Simulation summary

When a neutral Nb vacancy in Nb2CN (Cmc2_1, No. 36) (vs. pure elements, 32 atoms/cell) is calculated with GGA-PBEsol, the energy of formation is 4.63 eV.
When the (001) face of rock salt USb (12.2 Å slab) is calculated with TM, the work function Φ is 4.13 eV.
We ran r²SCAN on Ge substituting for Ga (9-fold site) in MnGa5 (I4/mcm) (1 in 20) (remark: doubtful) and found that its net μ_spin per cell is 9.905 μ_B.
When a 2D form of ZrSSe (Pmn2_1, No. 31) (1L nanosheet) is calculated with rVV10, the mh* (harmonic average over directions) is 0.220 mₑ.
We ran r²SCAN+SOC on the (001) face of BaMgAg intermetallic (Pnma, No. 62) (13.5 Å slab) (remark: doubtful: it includes the strain energy of another functional's geometry) and found that its E_surf is 0.55 J/m2.
When the (100) surface of CaIn2Ga2 (I4/mmm) (6.8 Å film) is calculated with HISS, the work function Φ is 4.27 eV.
When the (010) face of scandium cobalt silicide Sc2CoSi2 (C2/m, No. 12) (7.8 Å slab) is calculated with r²SCAN, the average nearest-neighbor distance is 2.419 Å, the film thickness (nucleus to nucleus) is 6.420 Å and the smallest interatomic separation is 2.148 Å.
We ran r²SCAN on a Si-for-Sb substitution (site 1 of 2) in Ga7As5Sb2 (Cm, No. 8) (on 1 of 6 sublattice sites) and found that its energy of substitution is 0.53 eV.
When Pb substituting for In (site 3 of 5) in In5P2Sb3 (Cm) (1 in 15) is calculated with HSE (remark: doubtful: it includes the strain energy of another functional's geometry), the energy of substitution is 1.18 eV.
We ran HSE on Ag2SnSe2Te (Cmc21) and found that its unit-cell edge length a is 12.95 Å, its cell parameter along the b axis is 7.648 Å, its c is 7.280 Å, its D_calc is 5.713 g cm⁻³, its average nearest-neighbor distance is 2.609 Å and its smallest interatomic separation is 2.511 Å.
When a 2D form of WMoSSe3 (Pmc2_1, No. 26) (2-layer slab) is calculated with TASK (remark: doubtful), the electron affinity (EA) is 4.03 eV.
When a neutral Sc-on-Pt antisite in Sc4Pt2PdAg (R-3m) (32-atom cell) is calculated with r²SCAN, the density of states N(E) averaged over approximately EF ± 0.4 eV is 0.734 states/eV per atom.
We ran HSE on the (10-10) face of scandium niobium boride ScNb2B6 (P6/mmm, No. 191) (9.3 Å slab) (remark: doubtful: it includes the strain energy of another functional's geometry) and found that its E_surf is 3.91 J/m2.
We ran SG4 on a (10-10) film of MgAl2B6 (about 14 Å thick ({11-20} on the underlying hexagonal axes)) and found that its density of states N(E) averaged over approximately EF ± 0.2 eV is 0.155 states/eV per atom.
When a 2D form of PdSe6I2 (P-1, No. 2) (3-layer slab) is calculated with HSE03, the electron affinity (EA) is 4.49 eV.
When a neutral Ag vacancy in Ag4Cu intermetallic (C2/m, No. 12) (supercell size: 30 atoms) is calculated with r²SCAN+D4, the density of states N(E) averaged over approximately EF ± 0.4 eV is 0.266 states/eV per atom.